Computed values

single O2 molecule in an interstitial position in amorphous InGaZnO4 cooled from the melt at 270 K/ps, charge -2, as a peroxide ion, with O bonded to In at 2.21 Å, In at 2.25 Å, and O bonded to Zn at 1.90 Å, Ga at 2.05 Å / DFT-r2SCAN (remark: a learned potential made the glass) / O–O bond length 1.470 Å / harmonic frequency of the defect's highest localized mode with the host clamped 862 cm⁻¹ / average partial charge of that oxygen from Bader analysis -0.69 e
beta-Ga2O3 (C2/m), C on O's site next to interstitial H, charge +1, at a 3-fold site of O, C1 symmetry / RPBE at r2SCAN's lattice / d(H–O) at the defect (80-atom host supercell, 1 k-point) 1.051 Å / H···O distance from the defect's H to the nearest acceptor it faces (80-site supercell, single k-point) 1.454 Å / d(C–O) at the defect (80-atom host supercell, 1 k-point) 1.596 Å
Al(C2H5)2F(ads) → Al(C2H5)2(ads) + F(ads) on CoAl(110) with mixed Al/Co termination / harmonic transition-state theory on rev-vdW-DF2 (remark: this method missed its lab check on barriers; further bonds break past the saddle) / decadic logarithm of the forward rate coefficient in s⁻¹ at 200 °C 6.6 / decadic logarithm of the forward rate coefficient in s⁻¹ at 300 °C 7.8 / decadic logarithm of the forward rate coefficient in s⁻¹ at 400 °C 8.7 / log10 of the site-normalized backward rate constant in s⁻¹ at unit coverages, 300 °C 12.5 / log10 of the reactive sticking coefficient at 300 °C 0.0
conversion of adsorbed CH3N(C)CH2 and adsorbed oxygen into adsorbed CH3N(C)CH and adsorbed OH on W(110) / harmonic transition-state theory on optB88-vdW//rev-vdW-DF2 (remark: the same calculation in rev-vdW-DF2 missed its lab check on barriers) / log10 of the forward rate constant in s⁻¹ at 200 °C, per site at unit coverages -2.9 / log10 of the forward rate constant in s⁻¹ at 300 °C, per site at unit coverages -0.1 / log10 of the forward rate constant in s⁻¹ at 400 °C, per site at unit coverages 1.9 / log10 of the site-normalized backward rate constant in s⁻¹ at unit coverages, 300 °C 7.5
bare RuAl(110), surface Ru atom (bonded to 6 Al and 4 Ru, and to N of the adsorbate; 0.2 Å above the adsorbate-free surface's top heavy atom) beside reacted SiH(NMe2)3 (split into C6H18N3Si (on Ru) and H (on Ru)), coverage 1.00 per nm² / r2SCAN on r2SCAN+rVV10 geometries (remark: other products may be lower) / Ru Bader charge (ground state) -1.44 e / final-state partial charge on Ru from Bader analysis, including the charge of the core hole -1.31 e
the gas-phase ion-pair formation e⁻ + SiH3(NiPr2) → SiH2(NiPr2)⁺ + H⁻ + e⁻ / CCSD(T)//ωB97X-D3(BJ) (remark: not checked against measurements) / thermochemical threshold at 0 K 9.02 eV
bond scission in a free MoF5(OH) molecule to form MoF5 and OH / B2GP-PLYP-D3(BJ)//ωB97X-D3(BJ) (remark: not checked against measurements) / bond strength (BDE, 0 K) 2.94 eV
SiH2Cl2(ads) on the mixed Si–Ti termination of C54-TiSi2(131) (unit cell edges a < b < c) / detailed balance with unit sticking on RPBE//rev-vdW-DF2 (remark: the same calculation in rev-vdW-DF2 missed its lab check on binding energies; some starts fell apart, so it may be short-lived) / log10(k_des/s⁻¹) at 200 °C 9.7 / log10(k_des/s⁻¹) at 300 °C 10.9 / log10(k_des/s⁻¹) at 400 °C 11.6
Ruddlesden-Popper phase Sr2ZrO4, (001)-oriented film under +2% biaxial strain, space group P42/ncm / DFT-PBEsol (remark: not checked against measurements) / lowest zone-centre optical mode frequency (28-atom cell, LO–TO splitting neglected) 65 cm⁻¹ / ω_max(Γ) (optical modes, 28-atom cell, no LO-TO splitting) 725 cm⁻¹
aluminum arsenide, W incorporated on the Al sublattice (W_Al) / DFT-HSE06 / shortest W–As separation, defect charge +1 2.46 Å / magnitude of the W displacement from its lattice site for defect charge +1 0.05 Å / shortest W–As separation, defect charge 0 2.49 Å / magnitude of the W displacement from its lattice site for defect charge 0 0.05 Å / shortest W–As separation, defect charge -1 2.50 Å / magnitude of the W displacement from its lattice site for defect charge -1 0.01 Å
AlN(10-10), with one F on each top Al and one H on each top N, band of the antisymmetric Al-N stretch of NH bonded to three Al (mixed with the skeletal bend at NH bonded to three Al; skeletal bend at Al bonded to F and three N; 7 modes per cell), 0.9 nm² surface cell / DFT-PBEsol (remark: not checked against measurements) / infrared intensity per cell for polarization perpendicular to the surface 2.8 km/mol
a single Cu adatom at a B step (with a triangular microfacet), with Sn in every second site of its edge, of Cu(111) / transition-state theory on RPBE with r2SCAN+rVV10's prefactor (remark: the same calculation in r2SCAN+rVV10 missed its lab check on barriers; the adatom is metastable, as it's lower once it enters or rearranges the surface; the added element's arrangement is assumed) / hop frequency per pathway on the terrace at 25 °C 9.4e+10 s⁻¹
polar orthorhombic (Pca21) HfO2 with Sc on 6.25% of the cation sites and compensating vacancies on 1.56% of the O sites, (001) film at -3% biaxial strain, one quasi-random Hf30Sc2O63 cell / r2SCAN+rVV10 / crystal volume per cation-sublattice site 31.82 Å3 / average polar distortion amplitude per anion, measured from the fluorite positions 0.291 Å / half the trace of the in-plane stress tensor (tensile positive) -15.8 GPa
polar orthorhombic (Pca21) HfO2 with Y on 12.5% of the cation sites and compensating vacancies on 3.12% of the O sites, stress-free, one quasi-random Hf28Y4O62 cell, single domain, axis 1 the long one and 3 along the polarization as counted from fluorite / DFT (LDA) (remark: not checked against measurements) / piezoelectric coefficient e33 -0.77 C/m² / piezoelectric coefficient e31 0.34 C/m² / piezoelectric coefficient e32 -0.96 C/m² / piezoelectric coefficient e15 0.34 C/m² / piezoelectric coefficient e24 0.80 C/m²
Si(100)-(2×1) surface made up of H–Si–Si–OH dimers with all OH groups on one side of the row, band of the bend of OH bonded to Si (one mode per cell) at the reacting site before the step O-H* + SiMe3(NMe2) → O-SiMe3* + HNMe2, 1.2 nm² surface cell / r2SCAN+rVV10 (remark: not checked against measurements; this method's intensities are noisy on Si and Ge, and weak ones by twofold or more) / infrared intensity per cell for polarization perpendicular to the surface 17 km/mol
hydroxyl-covered wurtzite-type ZnO(0001) bearing 5.6 bridge-bonded OH groups per square nanometer, Cl atom (in AlCl2; bonded to Al) of the adsorbed product of the step O-H* + AlCl3 → O-AlCl2* + HCl, 0.92 nm⁻² coverage / HSE06 ΔSCF on r2SCAN+rVV10 geometries (remark: its lab check passed, but had no case like this; the slab has an unscreened polarization field; the slab's own field lowers the top's lines by roughly 0.2 eV against the substrate's; the product may have lower forms) / Cl 2p3/2 core-electron binding energy (CEBE) from the adsorbate-free substrate's vacuum level on a scale anchored to one measured line 202.45 eV
non-crystalline Ta30Al45C25, amorphized by a melt-quench cycle / DFT-PBEsol (remark: some light atoms bonded to each other; a learned potential made the glass) / mass density (ρm) 8.14 g/cm³
amorphous In-Ga-Zn oxide (In:Ga:Zn = 10:1:1), In atom (with a share of the trapped electrons; neighbours O at 2.16, 2.17, 2.35 and 2.48 Å; nearest metal Zn at 2.57 Å; 2.58 Å from the defect) at interstitial H (charge -1; as a hydroxyl; nearest metals In at 2.6 Å, Ga at 2.6 Å, Ga at 2.8 Å, In at 2.8 Å and In at 3.1 Å) / LAK on r2SCAN geometries (remark: such values missed their lab check, which had only other elements; a learned potential made the glass; it may ionize in a larger cell; metals trap two of the electrons, and in HSE06 such forms are almost never as stable as charge +1; includes a lasting rearrangement of the glass) / ¹¹⁵In nuclear quadrupole coupling constant (C_Q) -392 MHz / quadrupolar asymmetry parameter ηQ 0.29
In4AsP3 (P-43m), Ge incorporated on the P sublattice (Ge_P), atomically ordered alloy / DFT-HSE06 / shortest Ge–In separation, defect charge 0 2.59 Å / magnitude of the Ge displacement from its lattice site for defect charge 0 0.07 Å
2H-tungsten diselenide, K incorporated on the W sublattice (K_W) / r2SCAN+rVV10 with HSE06 band edges / zero-phonon transition energy for hole capture by the q = -2 defect 0.89 eV / lattice relaxation energy for hole capture by the -2 charge state 0.04 eV / spectral width of the emission at room temperature (h⁺ capture, initial q = -2) 0.11 eV
α-Ti (P63/mmc), Ti migration by the vacancy mechanism, path: a nearest-neighbour hop in the basal plane / RPBE / activation energy for migration 0.60 eV
the reaction CH3NHCHCH2* → CH3NHCCH2* + H* on Co/Si-terminated CoSi(100) / r2SCAN+rVV10//rev-vdW-DF2 (remark: the same calculation in rev-vdW-DF2 missed its lab check; the slab's lower magnetic state isn't used) / activation energy from the adsorbed reactant 0.88 eV / apparent activation barrier, referenced to the gas-phase reactant -1.15 eV
a free-standing (001) film of 6 cation layers cut from polar orthorhombic (Pca21) Hf0.5Zr0.5O2, polar axis c, Hf and Zr in alternate planes, 1×2 cell, with 1 × (OH⁻ added on the positive face and H⁺ added on the negative face) per 53 Å² cell / r2SCAN+rVV10 (remark: not checked against measurements; sensitive to the arrangement of H; the k-mesh can miss a band edge) / electron affinity χ of the positively poled surface, referenced to the bulk conduction band minimum 3.48 eV / bulk-referenced electron affinity (negative polarization face) 2.45 eV
beta-silicon nitride, Ti in an interstitial position (Ti_i), charge +1, spin 3/2, about S6 symmetry, nucleus: Ti with 6 N at 2.43 Å, part of the defect and with the most spin / r2SCAN on HSE06 geometries (remark: transition-metal guests' couplings missed their lab check; much of the isotropic part may be the PAW potential's error; the orbital term is left out, and may be large; in a test radical the isotropic part was over 25% off the all-electron value) / isotropic HFCC of titanium-47 -17.5 MHz